{"compound": "amorphous In-Ga mixed oxide with a molar In-to-Ga ratio of 1:2", "system": "O atom (bonded to 1 In and 2 Ga; 2.46 Å from the defect) at an O vacancy holding one H (charge +1; as H on metal; the missing O was bonded to 3 Ga; nearest metals Ga at 1.6 Å, Ga at 2.8 Å, Ga at 2.9 Å, In at 3.1 Å and Ga at 3.5 Å)", "method": "r2SCAN", "remark": "not checked against measurements; a learned potential made the glass; without the cell's charged background, about 0.2 eV higher per unit of positive charge; with the core hole its sign may differ", "initial-state O 1s binding-energy shift (relative to its element's mean in the defect-free film) [eV]": -0.05, "initial-state O 1s binding-energy shift (relative to the same atom without the defect) [eV]": 0.42}
{"compound": "amorphous Ga-Zn mixed oxide with a molar Ga-to-Zn ratio of 5:1", "system": "O atom (neighbours Ga at 1.82 Å (which has 4 O), Zn at 1.95 Å (4 O), Ga at 2.01 Å (4 O); 2.88 Å from the defect) at an O vacancy (charge 0; the missing O was bonded to 3 Ga; nearest metals Ga at 1.5 Å, Ga at 1.5 Å, Ga at 2.0 Å, Ga at 3.2 Å and Zn at 3.3 Å)", "method": "r2SCAN", "remark": "not checked against measurements; a learned potential made the glass; with the core hole its sign may differ", "initial-state O 1s binding-energy shift (relative to its element's mean in the defect-free film) [eV]": -0.52, "initial-state O 1s binding-energy shift (relative to the same atom without the defect) [eV]": -0.96}